Within hybrid DFT (HSE06), interstitial Ti in stibnite antimony(III) sulfide in Pnma (remark: a lower state may be missing; less sure for a partly filled d or f shell; a charge may not be stable; the guest may have taken a host atom's site; this method missed its lab check) is found to have a transition level (0/2-) above Ev of 1.59 eV and a transition level (0/2-) below Ec of 0.25 eV.

Within PBEsol ΔSCF on r²SCAN+rVV10 geometries, a C atom (in a molecule with no bond to the surface; bonded to H and 2 C; one of 5 alike) of intact adsorbed aniline on Si(100)(2×1) with 0.5 ML OH and 0.5 ML H paired on each dimer, with OH confined to one side of the row (surface coverage 0.85 nm⁻²) (remark: not checked against measurements; the surface is metastable, as it has a lower form) is found to have a C 1s core-level shift (CLS) vs. C bonded to H and 2 C in gas-phase aniline, averaged over 5 such atoms of -0.74 eV.

An O atom (in CHO2; bonded to C, and to La of the surface; accepting 3 H bonds from O) of reacted HCOOH (split into CHO2 (on La) and H (on O)) on hydroxylated (0001) surface of hexagonal La2O3 with 10.0 OH groups per nm² (surface coverage 0.83 nm⁻²) was studied in r²SCAN ΔSCF on r²SCAN+rVV10 geometries (remark: not checked against measurements; one of several forms of this termination; the surface is metastable, as it has a lower form; other products may be lower), where its initial-state component of the O 1s binding energy shift with respect to O bound to C in gaseous HCOOH equals -1.73 eV.

one additional F atom incorporated in an amorphous W36Si14N50 matrix (in one cell, at the most stable site, with nearby atoms Si 1.62, Si 2.47, N 2.53 Å away) was studied in DFT (r2SCAN) (remark: a most stable site has a host atom moved to another place, and a lower one may have been missed; a learned potential made the glass), where its ν_min of the three F modes (host fixed) equals 207 1/cm, its intermediate of the three vibrational eigenfrequencies of the F atom in a static host equals 261 1/cm and its highest of the three F vibrational frequencies with host atoms fixed equals 646 1/cm.

Vanadium (V, which isn't a vacancy) on Si's site in 4H-SiC in P63mc (4H polytype, charge 0, spin 1/2, on the quasi-cubic site of Si, about Cs symmetry, nucleus: Si with 4 C at 1.87 to 1.90 Å, 3.07 Å from the atom with the most spin, mean of 2 alike) was studied in PBEsol on HSE06 geometries (remark: a mean over unlike nuclei or directions; not a gapped ground state in this method; the isotropic part lacks core polarization), where its isotropic hyperfine interaction with the ²⁹Si nucleus equals -30.2 MHz and its anisotropic part b of the silicon-29 hyperfine interaction (where A∥ = a + 2b) equals -1.30 MHz.

The etch step (*N)3Si(OH) + H2O(g) + H2O(g) → (*N)2Si(OH)2 + *NH + H2O(g) (H2O breaking the Si-N back bond, with a second H2O as the proton's relay) on amorphous Si3N4 with NH2 and NH surface densities of 4.3 and 4.3 nm⁻² (Si site with initial bond lengths Si-O 1.65 Å and Si-N 1.73, 1.78, 1.79 Å, breaking the 1.78 Å bond, 1.16 nm² cell) was studied in r²SCAN+rVV10 (remark: one patch of a glass that a learned potential made; one site of one small amorphous model; the surface is metastable, as it has a lower form), where its ZPE correction to the activation energy from the adsorbed state equals -0.12 eV, its ZPE correction to the transition-state energy relative to the separated reactants equals 0.10 eV and its ZPE contribution to E_coads of both molecules before reaction equals 0.22 eV.

The nearest metal to an H on metal at an O vacancy holding one H (charge -1; with two electrons trapped on metals) in amorphous InGaZnO_x (In/Ga/Zn molar ratio 2/3/1) was studied in r²SCAN ΔSCF (remark: not checked against measurements; a learned potential made the glass; most sites are probably less stable than at charge +1), where its In 3d XPS BE shift variability between sites where the probed atom is In (1 SD, n = 5) equals 0.29 eV.

Within LAK with a full core hole on r²SCAN geometries, an O atom (neighbours Ga at 1.89 Å (which has 4 O), Zn at 1.91 Å (4 O), Zn at 1.98 Å (4 O), Zn at 2.08 Å (4 O)) in amorphous Ga-Zn oxide (Ga:Zn = 1:5) (defect-free, quenched sample 2, 1 eV broadening, energy scale calibrated to ZnO's measured peak) (remark: not checked against measurements; a learned potential made the glass) is found to have a cross section at the 1st of 3 maxima in the O K-edge NEXAFS spectrum of 1.09 Mb, a cross section at the 2nd of 3 maxima in the O K-edge NEXAFS of 1.11 Mb and an O K-edge XANES intensity at the top of peak 3 of 3 (as a cross section) of 0.47 Mb.